the 180° domain wall on (10-10) in wurtzite SiC, the zigzag inversion boundary IDB*, at -4% biaxial strain across the polar axis by r2SCAN+rVV10 (remark: not checked against measurements; small changes of the gap are unreliable) => computed E_gap (of a single domain, on the supercell's k-mesh) 2.12 eV, computed E_gap (with the walls, on the supercell's k-mesh) 2.26 eV, valence band maximum relative to that of a single domain -0.04 eV, conduction band offset relative to a single domain 0.10 eV
polar orthorhombic (Pca21) ZrO2 with Mg on 3.12% of the cation sites and compensating vacancies on 1.56% of the O sites, (001) film at -2% biaxial strain, one quasi-random Zr31MgO63 cell by HSE06 on r2SCAN+rVV10 geometries (remark: not checked against measurements) => computed E_gap (counting any defect levels) 5.17 eV
HfO2 (polar orthorhombic Pca2₁) doped with Ca on 6.25% of the cation sublattice and charge-balanced by vacancies on 3.12% of O sites, 0 GPa, one Hf30Ca2O62 quasirandom supercell, lowest of the unconstrained ferroelectric switching paths found, 32 formula units by HSE06 on r2SCAN+rVV10 geometries => computed E_gap (at the transition state) 5.22 eV
Al:Hf0.5Zr0.5O2 in the antipolar Pbca phase, 6.25 cation% Al, with compensating V_O on 1.56% of O sites, epitaxial constraint: polar phase (001), biaxial strain +2%, orientation of lowest energy for this phase, 1 SQS, Hf15Zr15Al2O63 by r2SCAN meta-GGA (remark: not checked against measurements) => computed E_gap (counting any defect levels) 4.17 eV
HfO2 (polar orthorhombic Pca2₁) doped with In on 6.25% of the cation sublattice and charge-balanced by vacancies on 1.56% of O sites, (001) growth plane, 0% biaxial strain, disorder represented by a single quasi-random Hf30In2O63 supercell by HSE06 on r2SCAN+rVV10 geometries (remark: not checked against measurements) => computed E_gap (counting any defect levels) 5.08 eV
tetragonal (P42/nmc) ZrO2 with Gd on 12.5% of the cation sites and compensating vacancies on 3.12% of the O sites, stress-free, one quasi-random Zr28Gd4O62 cell by HSE06 hybrid DFT (remark: not checked against measurements; the tetragonal cell is distorted, and is tetragonal only on average; 4f levels left out) => computed E_gap (counting any defect levels) 5.58 eV
Si-doped wurtzite Al0.75Sc0.25N with Si on 6.25% of cation sites and charge-compensating vacancies on 2.08% of cation sites, 0 GPa, Al32Sc12Si3N48 quasirandom supercell, single configuration by HSE06 hybrid DFT (remark: this method missed its lab check) => computed E_gap (counting any defect levels) 4.04 eV
monoclinic Hf0.5Zr0.5O2, space group P21/c, doped with barium (3.12% of cation sites) and containing 1.56% compensating oxygen vacancies, epitaxial constraint: polar phase (111), biaxial strain 0%, orientation of lowest energy for this phase, 1 SQS, Zr16Hf15BaO63 by HSE06 on r2SCAN+rVV10 geometries (remark: not checked against measurements; the monoclinic phase is strongly distorted) => computed E_gap (counting any defect levels) 5.18 eV
HfO2 (polar orthorhombic Pca2₁) doped with Be on 6.25% of the cation sublattice and charge-balanced by vacancies on 3.12% of O sites, 0 GPa, one Hf30Be2O62 quasirandom supercell, lowest of the unconstrained ferroelectric switching paths found, 32 formula units by HSE06 on r2SCAN+rVV10 geometries => computed E_gap (at the transition state) 6.00 eV
layered hexagonal (held flat) ZnO, clamped to the wurtzite phase's (0001) plane at 0% biaxial strain by r2SCAN meta-GGA (remark: the same calculation in HSE06 missed its lab check) => computed E_gap 1.46 eV
wurtzite GaN with Mg on 16.7% of the cation sites and Hf on 16.7% of the cation sites, (0001) film at -2% biaxial strain, one quasi-random Ga32Mg8Hf8N48 cell by DFT-LDA (remark: the same calculation in HSE06 missed its lab check) => computed E_gap (counting any defect levels) 1.82 eV
4-formula-unit SrTiO3 perovskite supercell with 1 Hf substituted for Ti, (001)-oriented film under +1% biaxial strain, space group P1 by GGA-PBEsol (remark: not checked against measurements; for one orientation of the dopants) => computed E_gap 2.57 eV